At the DFT (r2SCAN) level, Ba2CuRuO6 (space group P4/mmm) shows a largest atomic magnetic moment of 1.20 Bohr magnetons, a saturation magnetic polarisation J_s of 0.00 T, an abs(P(E_F)) of 0.00 % and an E(lowest non-FM order) − E(FM) of -80 meV per magnetic atom.

At the r2SCAN+rVV10 level, Mg3HgSe4 (space group P-43m) shows a shear modulus G of 16 GPa and a Young's modulus of 43 GPa.

According to DFT (r2SCAN), a (103) slab of Mg2In12Sn10PTe23 (space group Imm2) (remark: on the MgIn9Sn2PTe11 side of (103), O next to In and Mg, H to P) has an adsorption energy ΔE_ads of H2O dissociated into neighboring fragments, calculated with r2SCAN of -0.52 eV.

According to DFT (r2SCAN), a (101) slab of kesterite Cu2ZnSiS4 (space group I-4) has a surface energy per unit area of 0.53 J/m^2.

According to DFT (r2SCAN), a (102) slab of Lu4Mn4B13C3 (space group Pm) has a surface energy per unit area of 2.76 J/m^2.

At the DFT-PBEsol level, MgPt4In (space group I4/mmm) shows a shear modulus G of 63 GPa and a Young's modulus of 171 GPa.

At the DFT (r2SCAN) level, a (10-10) slab of Ni6Ge2B (space group P-62m) (non-spin-polarized) shows a surface energy per unit area of 1.80 J/m^2.

At the hybrid DFT (HSE06) level, NaTaSiO5 (space group C2/c) shows a calculated band gap of 5.49 eV.

At the DFT (r2SCAN) level, Ba2NiPd2PtTl2In2 (space group Pm) shows a volume of 24.7 Å³ per atom.

Experimentally, Si3N4 (phase not stated) has a density of 3.18 g/cm³ (whiskers). Experimentally, Si3N4 (α, P31c) has a cohesive energy of 3993.2 kJ/mol. At the DFT (r2SCAN) level, Si3N4 (space group P2/m) shows a volumetric mass density of 2.85 g/cc and a cohesive energy E_c of 5.92 eV/atom.

At the DFT (r2SCAN) level, a neutral Mn vacancy in L12 MnPt3 (space group Pm-3m) shows a change in net spin moment caused by a single vacancy of -5.17 Bohr magnetons.

At the r2SCAN, against HSE06's band edges level, the Be_Al defect in Cs3RbTlAl3S8 (space group P-1) shows a trap depth of the deepest defect level, relative to the nearest band edge of 1.30 eV and an acceptor level position above E_v of 1.30 eV.